Simulation summary

Calculations on the (001) surface of Ba2HgSe2 (space group Cmcm) with r2SCAN yield a surface energy of 0.12 J/m2.

Calculations on Li2MgGeSe4 (space group I-42m) with the study of doping limits (r2SCAN+rVV10, against HSE06's band edges) yield a p-type doping limit above the valence-band top of 0.85 eV, a n-type doping limit below the conduction-band bottom of 1.10 eV and a lower doping limit of 0.85 eV.

With r2SCAN, we obtain for the (110) surface of cubic intermetallic PaCo2Al (space group Fm-3m) (remark: perhaps lowered by a distortion) a surface energy of 1.47 J/m2.

Calculations on Sc3Al (space group P63/mmc) with PBEsol yield a bulk modulus of 68 GPa.

Calculations on KAgS (space group Cmcm) with r2SCAN+rVV10 yield a formation energy of -0.78 eV/atom.

Calculations on tetragonal intermetallic TiWAl2 (space group I4/mmm) with r2SCAN yield a volume of 15.4 Å³/atom.

Calculations on LiGdMg2Mo6O16 (space group P3m1) with r2SCAN+U yield a formation energy of -2.30 eV/atom.

Calculations on tetragonal calcium titanium nitride CaTiN2 (space group P4/nmm) with r2SCAN yield a density of 3.58 g/cm³, an energy above competing phases of -92 meV/atom and a cohesive energy of 5.73 eV/atom.

Calculations on the (10-17) surface of rhombohedral intermetallic Y2Re3Ir (space group R-3m) with r2SCAN yield a surface energy of 2.31 J/m2.

With vdW-DF-cx, we obtain for monoclinic LiGe6BF10N6 (space group P2_1) a formation energy of -1.58 eV/atom.

With r2SCAN, we obtain for the (001) surface of SrScHf2N4 (space group C2/m) a surface energy of 1.26 J/m2.

Calculations on hexagonal Be3BN3 (space group P6_3/mmc) with r2SCAN yield a bulk modulus of 188 GPa.

Calculations on hexagonal nickel zinc germanide NiZnGe (space group P6_3/mmc) with r2SCAN yield a density of 8.07 g/cm³, an energy above competing phases of 246 meV/atom, a cohesive energy of 3.28 eV/atom and a states at Fermi level of 0.38 per eV per atom.

With r2SCAN+U, we obtain for triclinic thallium yttrium manganese oxide TlY8Mn7O24 (space group P-1) a magnetic moment of 0.70 μB/atom.

Calculations on orthorhombic tungsten germanide W3Ge (space group Cmcm) with r2SCAN yield a density of 15.57 g/cm³, an energy above competing phases of 189 meV/atom, a cohesive energy of 6.76 eV/atom and a states at Fermi level of 0.31 per eV per atom.

Calculations on the (101) surface of orthorhombic erbium oxyfluoride (space group Pnma) with r2SCAN yield a surface energy of 1.03 J/m2.

Calculations on CrRu3 (space group P63/mmc) with r2SCAN yield a calculated band gap of 0.00 eV.

Calculations on monoclinic Bi4Lu4Na8HTe16 (space group C2/m) (non-spin-polarized) with r2SCAN+rVV10 yield a density of 6.25 g/cm³, a cohesive energy of 3.40 eV/atom and a states at Fermi level of 0.044 per eV per atom.

Calculations on the (01-12) surface of trigonal lithium silver gallium oxide LiAgGa2O4 (space group P-3m1) with r2SCAN yield a surface energy of 0.86 J/m2.

Calculations on triclinic Zr3TeO8 (space group P-1) with r2SCAN yield a bulk modulus of 134 GPa.

Calculations on the (14-50) surface of Zr6Ru6OsAl (space group R-3) with r2SCAN yield a work function of 4.27 eV.

Calculations on rhombohedral intermetallic Cu7Sn6Bi3 (space group R-3m) with r2SCAN yield a density of 8.90 g/cm³, an energy above competing phases of 65 meV/atom, a cohesive energy of 3.29 eV/atom and a states at Fermi level of 0.38 per eV per atom.

Calculations on orthorhombic niobium copper aluminum silicide NbCuAlSi (space group Pmmm) with r2SCAN yield a density of 6.22 g/cm³, an energy above competing phases of 181 meV/atom, a cohesive energy of 4.93 eV/atom and a states at Fermi level of 0.43 per eV per atom.

Calculations on tetragonal intermetallic Er8Os5Cu3 (space group P4/mmm) with r2SCAN yield a bulk modulus of 122 GPa.